Computed values

At the PET-OMat-S (machine-learned potential) level, Ti2Ni3Al (P4/mmm, #123) shows a c44 of 60.50 GPa and a ν_VRH of 0.409.

According to DFT (r2SCAN), PbSi4C (Imm2) (remark: without LO-TO splitting) has a highest Γ-point phonon frequency of 632 cm⁻¹.